Simulation summary

formula & symmetry & system & method & ²⁷Al quadrupolar coupling constant [MHz] & asymmetry of the EFG tensor & spin-up minus spin-down electron count in the atom's Voronoi cell [electrons] & l = 0 projected spin population in the atom's PAW sphere [electrons] & p-projected spin magnetization within the atom's PAW sphere [electrons] & atomic d spin population ρ_d (PAW sphere) [electrons] \\
\hline
α-Al2O3 & R-3c & Hg-for-Al substitution, charge +1, spin 1, about C3 symmetry, nucleus: Al with 6 O at 1.82 to 1.97 Å, 2.9 Å from the atom with the most spin, mean of 3 alike & HSE06 & -2.97 & 0.22 & -0.004 & -0.001 & -0.002 & -0.001 \\